DFT results

When a neutral Li interstitial defect (Li_{i}) in ordered In0.25Al0.75Sb (I-42m) (32-atom supercell) is calculated with DFT (r2SCAN), the maximum host-atom displacement is 0.059 Å.
When In6GaTe6Se (Cm) is calculated with hybrid DFT (HSE06), the electronic DOS in a window of about ±0.4 eV centered on the Fermi energy is 0.381 states/eV per atom.
We ran r2SCAN+rVV10 on a substitutional Na impurity at the Mo site (Na_{Mo}) in A15 Mo3Ge (Pm-3n) (site fraction 1/24) and found that its electronic DOS in a window of about ±0.4 eV centered on the Fermi energy is 0.485 states/eV per atom.
When the (100) surface of IrPd3 (I4/mmm) (7.8 Å film) is calculated with DFT-PBEsol, the surface energy per unit area is 2.16 J m-2.
We ran DFT-PBEsol on the (010) face of rubidium silver niobium sulfide Rb2AgNbS4 (Fddd) (16.9 Å thin film) and found that its electron affinity (EA) is 3.34 eV.
When Au3TaSeS3 (R3m) is calculated with DFT-PBEsol (remark: doubtful), the static dielectric constant ε0 is 8.3.
When the neutral I vacancy (V_{I}) (site 2 of 2) in NbCl2I2 (Immm) (40-atom host supercell, chemical potentials taken from the elemental phases) is calculated with r2SCAN+rVV10, the energy of formation is 2.31 eV.
When the (010) surface of In2S3 (Fddd) (8.0 Å film) is calculated with hybrid DFT (HSE06) (remark: doubtful: this method may have relaxed the cell to another structure than the given one), the calculated Eg^dir is 2.303 eV. In the lab, bulk In2S3 (β, I41/amd) shows a smallest direct gap of 2.0 eV (300 K, optical).